compound	system	functional	remark	result
adatom of Se on free-standing monolayer WSe2 (2H) under 2% biaxial compression	-	HSE06	not checked against measurements	energy of formation when neutral, from solid selenium 1.45 eV; energy of formation when neutral, tungsten-rich environment 2.41 eV; energy of formation when neutral, selenium-rich environment 1.45 eV
amorphous InGaZnO4 quenched at 3 K/ps	In atom (bonded to 6 O; 3.47 Å from the defect) at interstitial H (charge -1; as H on metal; nearest metals Zn at 1.6 Å, Zn at 1.7 Å, Ga at 2.7 Å, In at 2.9 Å and In at 3.3 Å)	r2SCAN	such values missed their lab check, which had only other elements; a learned potential made the glass; usually not the lowest form at this charge	¹¹⁵In quadrupole coupling C_Q (eQV_zz/h) -278 MHz; electric-field-gradient (EFG) asymmetry η 0.27
amorphous SiO2 with 4.1 OH/nm²	reaction [C2H3O2]* + Mo(NMe2)4 → NMe2* + [C2H3O2]Mo(NMe2)3 (Mo(NMe2)4 = tetrakis(dimethylamido)molybdenum) at a full inhibitor layer of acetic acid (bound by AcOH + OH* → C2H3O2* + H2O; 3.4 per nm²), less one molecule per cell,, 1.45 nm² of surface per supercell	rev-vdW-DF2//r2SCAN+rVV10	not checked against measurements; from a constrained structure, not a true saddle; one patch of a glass that a learned potential made; the slab has a lower form	transition-state energy relative to the separated reactants 0.18 eV; energy barrier with respect to the adsorbed state 0.79 eV
gas-phase reaction MoCl5(PMe3) → MoCl5 + PMe3	-	a collision-limit estimate on ωB97M(2)//PBE0-D3(BJ)	not checked against measurements	upper bound on log10(k∞/s⁻¹) at 200 °C 2.3; upper bound on log10(k∞/s⁻¹) at 300 °C 5.1; upper bound on log10(k∞/s⁻¹) at 400 °C 7.0